We ran r²SCAN on the (114) surface of MnIrGa2 (space group I4/mmm) and found that its work function is 4.22 eV. When YPbSnGe (space group Cmcm) is calculated with r²SCAN, the shear modulus is 34 GPa and the Young's modulus is 86 GPa. We ran r2SCANh on sodium lanthanum titanate (space group Pmn21) and found that its energy of formation is -3.35 eV/atom. When PdSi9 (space group P-3m1) is calculated with r²SCAN, the volume is 19.6 Å³/atom. When Ta5B2C4 (space group P63/mmc) is calculated with r²SCAN, the energy of formation is -0.69 eV/atom. We ran r²SCAN on TlFeNi2 (space group P4/nmm) (remark: the magnetic order is undecided) and found that its net moment is 0.97 μB/atom. When Rb2Ge2Se5 (space group Cm) is calculated with r2SCAN+rVV10, the net moment is 0.00 μB/atom. We ran r²SCAN on CuAu-I-type IrMn and found that its spin polarisation of the current, negative for the minority spin is 0.00 %, its lowest plasma frequency of any direction is 4.18 eV, its highest plasma frequency of any direction is 5.55 eV, its resistivity times mean free path is 10.6 10⁻¹⁶ Ω m², its resistivity times mean free path, along the best axis is 9.2 10⁻¹⁶ Ω m² and its resistivity times mean free path, along the worst axis is 15.5 10⁻¹⁶ Ω m².